trigonal Co7Ge2 (cobalt germanide) (No. 164), (11-20) face | r²SCAN | work function: 4.79 eV
monoclinic Ta10C9 (tantalum carbide) (No. 12), (11-3) face | r²SCAN | work function: 3.94 eV
hexagonal YAl2C2 (yttrium aluminum carbide) (No. 194), (0001) face | r²SCAN | work function: 2.83 eV
orthorhombic Co2NS4 (No. 29), (010) face | r2SCAN+rVV10 | work function: 4.86 eV
tetragonal Pt3AgSn6 intermetallic (No. 139), (112) face | r²SCAN | work function: 4.16 eV
orthorhombic HfGe (hafnium germanide) (No. 62), (211) face | r²SCAN | work function: 3.90 eV
orthorhombic Y2Mn2B7C (No. 26), (010) face | r²SCAN | work function: 4.10 eV
rhombohedral Cu6Ge (copper germanide) (No. 166), (0001) face | r²SCAN | work function: 4.77 eV